rhombohedral Co2AgCu2 (space group R-3m)
functional: EAM (force field)
average volume per atom: 13 Å3/atom

monoclinic Sn6Ge7Si3 (space group Pm)
functional: SevenNet-l3i5 (machine-learned potential)
average volume per atom: 27 Å3/atom

BaGe2O3 (space group C2/c), at 2 GPa
functional: r²SCAN
average volume per atom: 18 Å3/atom

tetragonal Cd2SSe (space group I4_1/amd)
functional: HSE06
calculated bandgap energy: 0.7 eV

Cd2Mg3Se5 (space group I-4m2)
functional: HSE06
calculated lowest direct bandgap: 2.492 eV

NiB4 (space group R-3m), -0.8% biaxial strain in the (0001) plane
functional: PBEsol+DMFT
largest long-lived d-shell local moment in the paramagnetic state: 0.003 Bohr magnetons
instantaneous d-shell moment (maximum over sites): 1.049 Bohr magnetons
quasiparticle mass enhancement factor m*/m_b: 1.059

tetragonal Ag4Mg5Tl (space group P4/mmm), (001) biaxial strain, ε_∥ = +4.5%, ε_⊥ = 0
functional: r²SCAN
average DOS within approximately ±0.2 eV of the Fermi level: 0.305 states/eV per atom
average in-plane normal stress (+ tensile, − compressive): 4.736 GPa

MgPbZn4Te6 (space group P3m1)
functional: DD-r2SCANH
calculated bandgap energy: 1.5 eV

orthorhombic WCu6Al5 (space group Cmmm)
functional: HSE06
average DOS within approximately ±0.4 eV of the Fermi level: 0.258 states/eV per atom

Ba2Cu2AsSbF2 (space group P4mm)
functional: vdW-DF-cx
remark: doubtful: it includes the strain energy of another functional's geometry
formation energy per atom: -1.8 eV per atom

trigonal Pt2ZnGa2 (space group P-3m1)
functional: HISS+SOC
calculated bandgap energy: 0.0 eV

tetragonal FeTi2Ge2 (space group P4/mbm)
functional: SevenNet-0 (machine-learned potential)
wavenumber of the lowest-lying optical phonon at the Brillouin zone centre (negative if imaginary): 67.15 1/cm

Pd2AgAuZn (space group Cmcm)
functional: r²SCAN
calculated bandgap energy: 0.0 eV

hexagonal Ti6Ge2Pt (space group P-62m)
functional: PET-MAD-S 1.6 (machine-learned potential)
wavenumber of the lowest-lying optical phonon at the Brillouin zone centre (negative if imaginary): 105.5 1/cm

tetragonal Fe2PtNi3 (space group P4/mmm), (001)-plane biaxial strain: -2.4%
functional: r²SCAN
net spin moment: 1.3 μB per atom

C8H8I4 (space group P21/c), on the lattice of C8H8Br4
functional: rVV10
calculated lowest direct bandgap: 2.211 eV